Ti3SbH in Pm-3m was studied in PBEsol, where its formation energy equals -0.54 eV/atom.
Within r2SCAN, HNi3Si in Pm-3m, cubic is found to have a formation energy of -0.30 eV/atom.
Within r2SCAN, Al5CoFe4 in P4/mmm, tetragonal (no spin) is found to have a formation energy of -0.17 eV/atom.
Br3InSn in R3c, rhombohedral was studied in r2SCAN, where its formation energy equals -0.78 eV/atom.
YSc2Sb in Cmcm was studied in r2SCAN+rVV10, where its formation energy equals -0.76 eV/atom.
B12Th in Fm-3m, cubic was studied in PBEsol, where its formation energy equals -0.27 eV/atom.
Bi2Te2Se in R-3m was studied in HSE06+D3, where its formation energy equals -0.33 eV/atom. Experimentally, Bi2Te2Se (R-3m) has a formation enthalpy of -112 kJ/mol.
Within r2SCAN, Y2Co2Si2C in C2/m is found to have a formation energy of -0.68 eV/atom.
Within r2SCAN, Mo3Nb4W2 in P-3m1, trigonal is found to have a formation energy of -0.12 eV/atom.
C2TiU in R-3m, rhombohedral (no spin) was studied in r2SCAN, where its formation energy equals -0.54 eV/atom.
CaPdSb in Pnma was studied in r2SCAN, where its formation energy equals -1.01 eV/atom.
Fe7O12Zn2 in I4_1/amd, tetragonal was studied in r2SCAN+U, where its formation energy equals -1.68 eV/atom.